When S at the P position (SP) in zincblende GaP (charge +1, atom: P with 4 Ga at 2.34 to 2.38 Å, 3.9 Å from the defect) is calculated with PBEsol ΔSCF on r²SCAN geometries (remark: such values missed their lab check, which had only other elements; one k-point can split like atoms by about 0.3 eV), the P 2p core-level binding energy shift from the defect-free crystal is 0.32 eV.
When Ru on In's site in zinc-blende InP [F-43m] (charge +1, atom: P with 1 Ru at 2.27 Å and 3 In at 2.63 Å, 2.3 Å from the defect) is calculated with r²SCAN ΔSCF (remark: such values missed their lab check, which had only other elements; one k-point can split like atoms by about 0.3 eV), the P 2p core-level binding energy shift from the defect-free crystal is 0.58 eV, the P 2p BE shift due to initial-state effects, relative to the perfect lattice is 0.70 eV and the final-state contribution to the P 2p core-level shift relative to the perfect crystal is -0.12 eV.